{"compound": "Li1 P1 Se1 Te3 Zn1", "space_group": "P1", "method": "r²SCAN", "remark": "doubtful: the cells may differ in a second way, such as a distortion that only some of them made, so their differences needn't come from the stated change", "hole effective mass (harmonic mean over directions) [mₑ]": 0.338}
{"compound": "tetragonal Na3PS4", "space_group": "P-421c", "method": "r²SCAN+D3(BJ)", "hole effective mass (harmonic mean over directions) [mₑ]": 1.050}
{"compound": "ordered Sn0.25Ge0.125Si0.625", "space_group": "Pm", "method": "r²SCAN", "hole effective mass (harmonic mean over directions) [mₑ]": 0.149, "mixing enthalpy with respect to Pm Sn3Si5 and Pm Ge3Si5 [meV atom⁻¹]": 8.608}
{"compound": "ordered BiSeI0.75Br0.25", "space_group": "Pm", "method": "MS2", "hole effective mass (harmonic mean over directions) [mₑ]": 1.530}
{"compound": "PbI2", "space_group": "Cmce", "method": "rSCAN", "hole effective mass (harmonic mean over directions) [mₑ]": 0.816}
{"compound": "MgCdZn2O4", "space_group": "Pm", "method": "GGA-PBE", "hole effective mass (harmonic mean over directions) [mₑ]": 0.526, "VRH shear modulus G [GPa]": 34.15, "VRH Young's modulus [GPa]": 93.15, "highest Γ-point phonon frequency of the simulation cell [cm^-1]": 525.6, "mixing enthalpy with respect to Pmc21 CdZnO2 and Pmc21 MgZnO2 [meV atom⁻¹]": 19.39}
{"compound": "S1 Se1 Zr1", "space_group": "C2/m", "system": "2D sheet, 2 layers thick", "method": "rev-vdW-DF2", "hole effective mass (harmonic mean over directions) [mₑ]": 0.213}
{"compound": "ordered Ba0.5Sr0.5ZrO3", "space_group": "Amm2", "method": "rev-vdW-DF2", "remark": "doubtful", "hole effective mass (harmonic mean over directions) [mₑ]": 1.308}